DFT results

- TiVN(001) surface (P2<sub>1</sub>/c), 8.6 Å thick film: DFT-PBEsol calculated energy gap 0.00 eV
- Sn2SSe3 (P-1), sheet, 1 layer: rev-vdW-DF2 CBM depth below vacuum 5.51 eV
- MgCu2GeSe4 (I-42m), (100) surface, 5.7 Å film: BEEF-vdW ionization energy 5.70 eV
- FeZn<sub>3</sub> (I4/mmm): DFT-PBEsol volume 12.5 A^3/atom
- Sn<sub>5</sub>Si<sub>6</sub>Ge (P1): mBEEF (remark: doubtful: it includes the strain energy of another functional's geometry) formation enthalpy 0.32 eV per atom
- Ca2Y4HfTiP8 (C2/m): DFT (LDA) DOS near E<sub>F</sub> (about ±0.4 eV) 0.207 states/eV per atom
- InRuCo<sub>2</sub>C (Cmmm): hybrid DFT (HSE06) net magnetic moment μ 0.50 μB per atom
- CsLiBr2 (Immm): HSE06+BSE BSE refractive index at 589 nm 1.853
- NaCa3Bi2H (Immm): hybrid DFT (HSE06) (remark: doubtful: it includes the strain energy of another functional's geometry) formation enthalpy -0.85 eV per atom
- ScAgF<sub>4</sub> (P2<sub>1</sub>/c): DFT (r2SCAN) formation enthalpy -3.21 eV per atom
- HfZr<sub>2</sub>TiN<sub>4</sub>(110) surface (P4mm), 4.5 Å thick film: DFT-PBEsol surface energy per unit area 1.60 J/m²
- Sr16Cu15Pd (P-6m2): r²SCAN+SOC DOS near E<sub>F</sub> (about ±0.4 eV) 0.551 states/eV per atom
- Pb7S3Se4 (C2/m), Br substituting for S (site 1 of 2), 1 in 9: revTPSS (remark: doubtful: it includes the strain energy of another functional's geometry) substitution energy E<sub>sub</sub> 0.13 eV
- B3P2As (P3m1), neutral As vacancy, 24-atom cell, from the pure elements: N12 (remark: doubtful: the cell, or its vacuum, may be too small for this result) E<sub>form</sub> 4.25 eV
- NaMnSi2O6 (C2/c), (001) surface, 10.4 Å film: DFT (r2SCAN) maximum local spin moment 3.550 μ_B
- Ag<sub>5</sub>Cu<sub>2</sub> (C2/m), neutral Ag self-interstitial, 35-atom host supercell: HSE12s DOS near E<sub>F</sub> (about ±0.4 eV) 0.234 states/eV per atom